Crystal & Case & Method & Remark & Substrate work function before coating [eV] \\
\hline
Ir(111) (clean surface) & ordered monolayer of the alkyne C12H5F17 (R-C≡CH → RCC* + ½ H2, R = 1H,1H,2H,2H-perfluorodecyl), coverage 2.24 molecules nm⁻², 1 per surface cell & r2SCAN+rVV10 on rev-vdW-DF2 geometries & not checked against measurements & 5.64 \\